Crystal; Space group; Method; Remark; Result
Tb2OSeF2; #176; DFT-r2SCAN; -; energy of formation -3.76 eV/atom
Ca3SnSe4; P4/mmm; derived from AMSET without the carriers' screening of phonons (r2SCAN's bands fitted to HSE06's, with spin-orbit coupling), and from the phonons' Boltzmann equation (r2SCAN); -; peak figure of merit with electrons at 600 K for the lattice scaled from 300 K 0.227
Ti3Co3Al; #63; isotropic Eliashberg theory in r2SCAN; -; superconducting temperature by isotropic Eliashberg theory 0.5 K
TeSe; #1; r2SCAN+rVV10; -; energy of formation -0.01 eV/atom
Ga4GeSb2Te; I-42m; r2SCAN+rVV10, from the elastic constants; -; "longitudinal sound speed of a polycrystal 4.25 km/s; shear sound speed of a polycrystal 2.50 km/s; Debye temperature from the elastic constants 272 K"
KBaGdMo3O12; Cc; r2SCAN+U; -; lowest optical vibration at Γ 60 cm⁻¹
pyrochlore Y2V2O7; -; DFT-r2SCAN; -; volume 11.3 Å³/atom
NdGaTe2; #11; r2SCAN+rVV10; -; "density 6.90 g/cm³; energy above competing phases 23 meV/atom"
(010)-oriented Sr3Ga2P4 surface; #15; r2SCAN+U; -; surface energy 0.59 J/m2
Na6WP4; P63mc; DFT-r2SCAN; -; volume 23.4 Å³/atom
CrMoO4; #12; Boltzmann equation in r2SCAN+U; -; "share of the lattice thermal conductivity that is tunnelling between modes at 300 K by the Boltzmann equation in r2SCAN+U 1.65 %; mean width of the phonons, as a share of their frequency, at 300 K by the Boltzmann equation in r2SCAN+U 1.00 %"
Ba3GaN3; P63/m; DFT-HSE06; -; "calculated least direct gap 1.32 eV; density 5.43 g/cm³; energy above competing phases 7 meV/atom"
(102)-oriented ZnBeO2 surface; #122; r2SCAN+rVV10; -; ionization energy 6.67 eV
Ba3MgIr2O9; P63/mmc; DFT-r2SCAN; -; energy of formation -2.16 eV/atom
La4Pb2O; #139; r2SCAN, for the best-conducting or the mean polarisation; above a zero of ε1 at 0.47 eV that is too damped to count; energy of the lowest plasmon for the best-conducting or the mean polarisation 8.32 eV
BaYCuTe3; #63; r2SCAN+rVV10; -; bulk modulus 42 GPa